Calculated properties

1. the gas-phase reaction PH3 + H2O → PH2(OH) + H2: PBE0-D3(BJ) (remark: not checked against measurements) enthalpy of reaction at 298 K 37.0 kJ mol⁻¹, ΔS of reaction at T = 298 K and p = 1 bar -17 J/(mol K)
2. hydroxylated monoclinic ZrO2(-111), with 4.5 bridging OH per nm², O atom (bonded to H and C, and to Zr of the surface; donating an H bond to O) of intact adsorbed HCOOH, coverage 0.75 per nm²: r²SCAN on r²SCAN+rVV10 geometries (remark: at best metastable, as a reacted form is lower; a bond of the surface opens) Bader effective charge of oxygen in the ground state -1.25 e, q$_{Bader}$(O) with the core hole (hole charge included) -0.76 e, Bader electron gain ΔN of the adsorbate in response to core ionization (overestimates the transferred charge) 0.29
3. bare TiN(100), reaction MoCl5 → MoCl4* + Cl* at a full inhibitor layer of bis(dimethylamino)dimethylsilane (bound by SiMe2(NMe2)2 → SiC4H12N* + C2H6N*; 1.1 per nm²), 1.78 nm² cell: r²SCAN+rVV10 (remark: not checked against measurements; from a constrained structure, not a true saddle; other bonds change too) TS energy relative to separated reactants -4.56 eV, activation barrier relative to the adsorbed state 0.06 eV, shift of the transition-state energy by the inhibitor, inhibited less uninhibited surface, each at its best site 1.07 eV
4. Nd-doped tetragonal (P42/nmc) Hf$_{0.5}$Zr$_{0.5}$O$_{2}$ with Nd on 12.5% of cation sites and compensating vacancies on 3.12% of O sites, stress-free, one quasi-random Hf14Zr14Nd4O62 cell: DFT-r2SCAN (remark: not checked against measurements; the tetragonal cell is distorted, and is tetragonal only on average) mean optical dielectric constant 4.82
5. aqueous [Ru(C3H2O4)(H2O)4], octahedral, singlet, ligand bound by 2 carboxyl O; ligand, in any protonation state: malonate: ωB97M-V/SMD//B3LYP-D4 with no outer waters Ru partial atomic charge (IAO) 0.90 e, intrinsic atomic orbital charge on the malonate ligand -1.52 e, mean IAO partial charge on the H₂O ligands 0.16 e, max q$_{IAO}$(H) 0.433 e
6. β-Si$_{3}$N$_{4}$(0001) with surface group densities of 6.0 nm⁻² (OH) and 6.0 nm⁻² (NH), reaction O-H* + HfCp(NMe2)3 → O-Hf(NMe2)3* + CpH (HfCp(NMe2)3 = (cyclopentadienyl)tris(dimethylamido)hafnium), 1.50 nm² cell: optB88-vdW//r²SCAN+rVV10 (remark: r2SCAN+rVV10 missed its lab check on barriers; an approximate top, which may be no true saddle; the slab has a lower form) activation barrier relative to the adsorbed state 1.03 eV, TS energy relative to separated reactants 0.14 eV
7. Mg-doped antipolar orthorhombic Pbca Hf$_{0.5}$Zr$_{0.5}$O$_{2}$ with 3.12% Mg on the cation sites and 1.56% charge-compensating O vacancies on the O sites, clamped to the polar phase's (001) plane at +2% biaxial strain, in its own lowest orientation, one quasi-random Zr16Hf15MgO63 cell: r²SCAN+rVV10 (remark: not checked against measurements) shortest axis of the pseudocubic unit cell 4.940 Å, middle pseudocubic lattice parameter 5.139 Å, longest pseudocubic lattice parameter 5.346 Å
8. Al-doped monoclinic HfO$_{2}$ (P21/c) with Al on 12.5% of cation sites and charge-compensating vacancies on 3.12% of O sites, stress-free, one quasi-random Hf28Al4O62 cell: r²SCAN+rVV10 effective number of nearest neighbors of Al 5.3, average first-shell bond length of Al 1.923 Å, effective number of nearest neighbors of Hf 6.5, average first-shell bond length of Hf 2.113 Å, effective number of nearest neighbors of O 3.3, average first-shell bond length of O 2.086 Å